Calculated properties

1. BaRh4Sn6 [I-42m], (001) surface, 9.6 Å film: r2SCAN γ_surf 0.94 J m⁻²
2. FeIr2Pt [I-4m2], (100) surface, 7.6 Å film: BLYP (remark: doubtful: it includes the strain energy of another functional's geometry) γ_surf 1.92 J m⁻²
3. MgScZr2 [P4mm], (110) surface plane, 6.7 Å slab: r2SCAN γ_surf 1.39 J m⁻²
4. MgGa3 [Pm-3m], (111) surface plane, 9.5 Å slab: WC (remark: doubtful: it includes the strain energy of another functional's geometry) γ_surf 0.61 J m⁻²